PBEsol on HSE06 geometries predicts that Y on Hf's site next to a vacancy of O in HfO2 in Pca21 (charge 0, spin 1/2, on the O site with 3 Hf at a mean 2.10 Å, about C1 symmetry, nucleus: Hf with 6 O at 2.03 to 2.20 Å, with the most spin) (remark: hardly checked against measurements for such a metal; the electron may be partly the host's own; the orbital term is left out, and may be large; the isotropic part lacks core polarization) has a Hf-177 isotropic HFCC of 146 MHz and a dipolar ¹⁷⁷Hf hyperfine coupling constant T (A∥ = a_iso + 2T) of 10.8 MHz.
DD-PBE0 on HSE06 geometries gives Al incorporated on the Zr sublattice complexed with the H interstitial in HfZrO4 in Pc (polar orthorhombic phase, Hf and Zr in alternate (001) planes, charge -1, spin 1/2, about C1 symmetry, nucleus: Hf with 7 O at 2.06 to 2.24 Å, 3.45 Å from the atom with the most spin) (remark: hardly checked against measurements for such a metal; this charge is never the stable one; the isotropic part lacks core polarization) a Hf-177 isotropic HFCC of 29.5 MHz and a dipolar ¹⁷⁷Hf hyperfine coupling constant T (A∥ = a_iso + 2T) of -0.76 MHz.